Computed values

HgCd2Te2Se [I-4m2] was studied in r²SCAN+rVV10, where its crystal density equals 6.47 g/cc, its energy relative to competing phases equals 15 meV per atom and its cohesive energy per atom equals 2.30 eV per atom.
FePt5 [Cmmm] was studied in r2SCAN meta-GGA, where its calculated E_g equals 0.00 eV.
Within r2SCAN meta-GGA, LaZrSbO6 [P312] is found to have a static ε_r of 18.0.
SrPbGeO4 [P212121] was studied in HSE06 hybrid DFT, where its calculated smallest valence-to-conduction band separation at the same k-point equals 4.87 eV, its crystal density equals 6.46 g/cc and its energy relative to competing phases equals -4 meV per atom.
K3Au3Sb2 [R-3m] was studied in r2SCAN meta-GGA, where its crystal density equals 6.46 g/cc, its energy relative to competing phases equals -29 meV per atom and its cohesive energy per atom equals 2.79 eV per atom.
MnCuGa [P63/mmc] was studied in r²SCAN+rVV10, where its atomic volume equals 13.6 Å^3/atom.
Y2AuSe [Cmcm] was studied in r2SCAN meta-GGA, where its heat of formation equals -1.50 eV per atom.
NaTa2Se4 [Imm2] was studied in r²SCAN, from the Fermi surface, where its mean plasma frequency equals 2.28 eV.